Simulation summary

Calculations on the band of the rock of CH3 bonded to Ru and Si (mixed with the rock of CH3 bonded to Si; the 3rd highest in wavenumber of 3 such; 3 modes per cell) at the reacting site after the step SiHMe3 → SiMe3* + H* on bare (0001)-oriented Ru (cell area 1.0 nm²) with GGA-PBEsol (remark: not checked against measurements; the product may have lower forms) yield an IR intensity per cell with the field normal to the surface of 4.6 km/mol.
With HSE, we obtain for antisite In on the P sublattice in cubic InP in No. 216 (charge -1, spin 1/2, about Cs symmetry, nucleus: P with 4 In at 2.54 to 2.61 Å, 4.14 Å from the atom with the most spin, mean of 2 alike) a spin-up minus spin-down electron count in the atom's Voronoi cell of 0.043 electrons, a s-orbital spin population in the atom's PAW sphere of 0.004 electrons and a p-projected spin magnetization within the atom's PAW sphere of 0.021 electrons.
With PBEsol on r2SCAN geometries, we obtain for Cr incorporated on the Si sublattice in RuSi in No. 221 (remark: not checked against measurements) a heat of solution of chromium (references: bulk Cr and bulk Si) of 1.26 eV.
Calculations on an O atom (bonded to 2 In and 2 Ga; 3.61 Å from the defect) at interstitial H (charge +1; as a hydroxyl; nearest metals Ga at 2.5 Å, In at 2.6 Å, Ga at 2.6 Å, In at 2.7 Å and In at 2.9 Å) in amorphous In-Ga mixed oxide with a molar In-to-Ga ratio of 1:2 with r²SCAN (remark: not checked against measurements; a learned potential made the glass; without the cell's charged background, about 0.2 eV higher per unit of positive charge; with the core hole its sign may differ) yield an O 1s binding energy shift without final-state effects, relative to the O average in the defect-free film of -0.13 eV and a defect-induced initial-state shift in the O 1s binding energy of the same atom of 0.18 eV.
With LAK on r2SCAN geometries, we obtain for P-4m2 Si₃Ge with 7.5×10²⁰ V atoms/cm³ occupying 6.25% of the Ge positions (ordered alloy phase, periodic dopants in the neutral charge state, undoped r2SCAN lattice vectors, spin-orbit effects omitted) (remark: not checked against measurements) a centroid of the majority-spin V d resonance in the valence band relative to E_VBM of -0.63 eV, a bottom of the majority-spin V d level in the valence band (above the valence band edge) of -1.33 eV, a top of the majority-spin V d level in the valence band above the valence band edge of -0.20 eV, a majority-spin V d-level occupancy in the VB of 100 % and a share on V of the majority-spin V d level in the valence band of 53 %.
With rev-vdW-DF2, we obtain for an ordered monolayer of the carboxylic acid C7HF5O2 (R-COOH → RCOO* + H*, R = pentafluorophenyl, H* on a surface anion) on adsorbate-free rutile-type TiO₂(110) (molecular coverage 2.09 nm⁻², 2 per periodic cell) (remark: this kind of calculation missed its lab check; sensitive to the slab's thickness; such changes were mostly too negative) a WF shift vs. uncoated substrate (flat-band vacuum-level step) of -0.57 eV.
With r²SCAN, we obtain for a Ga atom (bonded to 4 O; 3.39 Å from the defect) at an O vacancy (charge +2; the missing O was bonded to 2 Ga and 1 Zn; nearest metals Ga at 1.9 Å, Ga at 2.1 Å, Zn at 2.5 Å, Ga at 3.4 Å and Ga at 3.5 Å) in amorphous Ga-Zn mixed oxide with a molar Ga-to-Zn ratio of 2:1 (remark: not checked against measurements; a learned potential made the glass; without the cell's charged background, about 0.2 eV higher per unit of positive charge; with the core hole its sign may differ) a Ga 1s binding energy shift without final-state effects, relative to the Ga average in the defect-free film of 0.74 eV and a defect-induced initial-state shift in the Ga 1s binding energy of the same atom of 0.44 eV.
With G0W0@ωB97X-D3(BJ)//ωB97X-D3(BJ), we obtain for gaseous Rh(hfac) (name: (hexafluoroacetylacetonato)rhodium) (remark: not checked against measurements; a ground state's spin is unsure) a binding energy of occupied level 31 counted down from the HOMO, degenerate levels counted once of 38.2 eV and a binding energy of occupied level 32 counted down from the HOMO, degenerate levels counted once of 40.9 eV.
With PBE0-D3(BJ)//ωB97X-D3(BJ), we obtain for an intermediate of the gas-phase ligand exchange Ni(CH2CHCH2)Cp + BCl3 → NiCpCl + BCl2CH2CHCH2 (spin multiplicity 1, containing both the breaking and the forming bonds) (remark: not checked against measurements) a ΔH(298 K) relative to separated reactants of -68.9 kJ mol⁻¹.
Calculations on the band of the Ga-O stretch of OH bonded to Ga and Mo (one mode per cell) at the reacting site before the step O-MoO2Cl* + H2O → O-MoO2(OH)* + HCl (earlier: MoO2Cl2 binds at O-H and loses Cl as HCl) on a-InGaZnO₄ with 6.9 surface OH sites per nm² (cell area 1.2 nm²) with rev-vdW-DF2 (remark: one small patch, and a learned potential made the glass) yield a mean internuclear distance r of the bonds taking part in the stretch of 1.868 Å.
Calculations on the vacancy–Mn complex (V_Ga–Mn_Ga) in hexagonal GaN (charge -2, spin 3/2, about Cs symmetry, nucleus: Mn with 4 N at 1.72 to 1.99 Å, part of the defect and with the most spin) with r2SCAN on HSE06 geometries (remark: transition-metal guests' couplings missed their lab check; may be spin-contaminated; the orbital term is left out, and may be large) yield a ⁵⁵Mn isotropic hyperfine coupling constant of -72.8 MHz and a ⁵⁵Mn anisotropic hyperfine coupling b (A∥ = a + 2b) of -50.9 MHz.
Calculations on the reaction Hf(CH3COO)* + 3 F* → Hf vacancy + HfF3(CH3COO)(g) at a top Hf atom (originally bonded to 6 F; already out on the surface, 6.3 Å from its lattice site) on fluorinated m-HfO₂(-111) with 18.3 F/nm² (reconstructed surface, 1.31 nm² cell) with rev-vdW-DF2//r2SCAN+rVV10 (remark: not checked against measurements; the surface has many rebuilt forms, and lower ones may exist; the surface is metastable, as it has a lower form) yield a desorption energy (E_des) of the etch product of 2.55 eV.
With binary-encounter-Bethe (BEB) theory on G0W0 levels//ωB97X-D3(BJ), we obtain for gaseous LaCl3(SMe2) (name: trichloro(dimethyl sulfide)lanthanum) (remark: not checked against measurements) a rate coefficient for ionization by electron impact (Maxwell–Boltzmann distribution, k_BT_e = 2 eV) of 6.7e-16 m³/s, a rate coefficient for ionization by electron impact (Maxwell–Boltzmann distribution, k_BT_e = 3 eV) of 5.8e-15 m³/s, a rate coefficient for ionization by electron impact (Maxwell–Boltzmann distribution, k_BT_e = 5 eV) of 3.8e-14 m³/s and a rate coefficient for ionization by electron impact (Maxwell–Boltzmann distribution, k_BT_e = 10 eV) of 1.9e-13 m³/s.
With harmonic transition-state theory on r2SCAN+rVV10//rev-vdW-DF2, we obtain for the reaction SiH2I2* → SiH2I* + I* on Si-terminated TaSi2(10-12) precovered with 9.2 Cl per nm² (1.53 nm² cell) (remark: the same calculation in rev-vdW-DF2 missed its lab check on clean surfaces' barriers; the layer has a lower arrangement that the search missed; the barrier may be too high, as the path starts above the reactants' lowest state; the surface itself rearranges; counts from the reactant's rearranged layer; the top may be too high, as its layer is in a higher form than the reactant's; may include a further rebuilding of the surface; the layer is metastable; DFT didn't follow the whole path) a base-10 logarithm of the reaction probability per incident gas molecule at 300 °C, if not blocked by the layer of -25.7.
Calculations on the Ge(OH)₃-OSiH₃ + HF₂⁻ reaction (aqueous, Ge-O cleavage, SiGe oxide cluster model) (etchant 1 mol dm⁻³, 1 additional explicit solvent water, associative mechanism) with B3LYP-D4/C-PCM (remark: this method missed its lab check; with so few waters the barrier may be far off) yield a free energy difference at 25 °C between the two points that fix the ωB97M-V barrier (upper minus lower) of 33.0 kJ mol⁻¹.
Calculations on the surface reaction NH₂NH_ads → NH₂_ads + NH_ads over Pt(111) with rev-vdW-DF2 (remark: not checked against measurements) yield a reaction energy at infinite separation of the adsorbed species of -0.77 eV.